Computed values

Task: estimate the DFT-HSE06 result for the C–Sc complex (C_O–Sc_Hf) in monoclinic HfO2 (P21/c, monoclinic) (charge +1, spin 1, on the O site with 3 Hf at a mean 2.08 Å, about C1 symmetry, nucleus: Hf with 6 O at 2.04 to 2.27 Å and 1 C at 2.46 Å, 2.46 Å from the atom with the most spin) (remark: the ground state is unsure; the isotropic part lacks core polarization).
Answer: ¹⁷⁷Hf principal hyperfine coupling constant (smallest in magnitude) 44.8 MHz, intermediate-magnitude principal value of the ¹⁷⁷Hf hyperfine tensor 45.4 MHz and ¹⁷⁷Hf HFC principal value A_ii (greatest in magnitude) 59.4 MHz

Task: estimate the DFT-HSE06 result for the As–Hf complex (As_Si–Hf_Si) in α-quartz SiO2 (P3221, trigonal) (charge 0, spin 1/2, about C1 symmetry, nucleus: Hf with 5 O at 1.91 to 2.84 Å, part of the defect, 3.24 Å from the atom with the most spin) (remark: this charge is never the stable one; the isotropic part lacks core polarization).
Answer: ¹⁷⁷Hf principal hyperfine coupling constant (smallest in magnitude) 0.73 MHz, intermediate-magnitude principal value of the ¹⁷⁷Hf hyperfine tensor 0.87 MHz and ¹⁷⁷Hf HFC principal value A_ii (greatest in magnitude) 1.40 MHz

Q: What does DFT-HSE06 give for Y on Hf's site in HfZrO4 (Pc) (polar orthorhombic phase, Hf and Zr in alternate (001) planes, charge 0, spin 1/2, about C1 symmetry, nucleus: Hf with 7 O at 2.02 to 2.22 Å, 2.21 Å from the atom with the most spin) (remark: a lower, rearranged state exists; the defect's images may have set the spin's place; the isotropic part lacks core polarization)?
A: The ¹⁷⁷Hf principal hyperfine coupling constant (smallest in magnitude) is -20.4 MHz, the intermediate-magnitude principal value of the ¹⁷⁷Hf hyperfine tensor is -21.6 MHz and the ¹⁷⁷Hf HFC principal value A_ii (greatest in magnitude) is -23.4 MHz.